Simulation summary

| Crystal | System | Theory | Remark | Isotropic ¹¹B hyperfine coupling constant [MHz] | Dipolar hyperfine coupling T of ¹¹B (A∥ = a_iso + 2T) [MHz] |
|---|---|---|---|---|---|
| hexagonal boron nitride | O_N-O_N associate, at the measured lattice, charge -1, spin 1/2, about C1 symmetry, nucleus: B with 1 O at 1.40 Å and 2 N at 1.46 to 1.50 Å, 2.14 Å from the atom with the most spin | r2SCAN on HSE06 geometries | in a test radical the isotropic part was over 25% off the all-electron value | 10.2 | 6.92 |